formula	symmetry	system	functional	remark	binding energy to the dislocation (positive if they attract, Fermi level 0.42 eV above the valence band) [eV]	binding energy to the dislocation (positive if they attract, Fermi level 1.27 eV above the valence band) [eV]
GaAs (gallium arsenide)	#216	substitutional Te on the As site at the Ga-core 30° Shockley partial, Burgers vector 1/6⟨112⟩, line along ⟨110⟩, glide plane (111), core structure: glide set, with its core atoms paired along the line, one defect per 16.0 Å of line	HSE06 on r2SCAN geometries	the same calculation in r2SCAN missed its lab check in Si; includes the potential of a charged line, which depends on the cell	0.42	0.42